{"compound": "BaSrCrTaO6", "space_group": "F-43m, No. 216", "method": "TM", "remark": "not the ground state", "E_f [eV per atom]": -2.95}
{"compound": "TiSnTe", "space_group": "P4/nmm", "method": "OFR2", "E_f [eV per atom]": -0.46}
{"compound": "ordered Sb2Se2Te0.5S0.5", "space_group": "P2/m, No. 10", "method": "PET-OMAD-S+D3(BJ) (machine-learned potential)", "E_f [eV per atom]": -0.22}
{"compound": "Al4N2PSb", "space_group": "Pm, No. 6", "system": "+0.5% uniaxial strain along [001]", "method": "SevenNet-0 (machine-learned potential)", "E(ε) − E(0) [meV per atom]": 0.118, "stress along the uniaxial loading direction (positive for tension) [GPa]": 0.444}
{"compound": "germanium disulphide", "space_group": "I-42d, No. 122", "system": "+3% biaxial strain in the (001) plane", "method": "LDA", "remark": "doubtful: it relaxed to a cell whose proportions differ from the given one's by over 8%; without LO-TO splitting", "top zone-centre optical mode [cm⁻¹]": 402}
{"compound": "ordered Rb0.5K0.5NbO3", "space_group": "R3m, No. 160", "method": "r2SCAN", "volume per atom [Å^3/atom]": 13.4}
{"compound": "silver hexafluorotitanate", "space_group": "P-31m, No. 162", "method": "LDA+U", "remark": "doubtful: it relaxed to a cell whose proportions differ from the given one's by over 8%", "calculated energy band gap [eV]": 2.25}
{"compound": "PtPdAl2", "space_group": "Fm-3m, No. 225", "method": "AM05", "DOS near EF (about ±0.2 eV) [states/eV per atom]": 0.323, "Fermi-surface average of vF [10⁵ m/s]": 9.881}